RbKS (space group P4/nmm, #129) by RS-DDH → calculated direct band gap 4.022 eV